Calculated properties

Within r²SCAN+D3(BJ)-ATM, monoclinic benzene (C6H6) (remark: doubtful) is found to have a hole mass (harmonic mean over directions) of 2.558 m_e.